DFT results

1. stishovite (silicon dioxide) (P4_2/mnm, tetragonal): GGA-PBE energy relative to the C2221 structure 197.0 meV/atom